Calculated properties

G-phase Nb6Fe16Si7 (space group Fm-3m)
functional: r²SCAN
average volume per atom: 13 Å^3/atom

tetragonal Rb$_{3}$Ca$_{2}$Br$_{6}$F (space group I4/mmm, No. 139)
functional: r2SCAN+rVV10
average volume per atom: 35 Å^3/atom

Tl2AgAsSe4 (space group P1)
functional: r2SCAN+rVV10
average volume per atom: 27 Å^3/atom

hexagonal Y$_{3}$Mg$_{3}$RhZn$_{2}$ (space group P-62m, No. 189)
functional: r²SCAN
average volume per atom: 22 Å^3/atom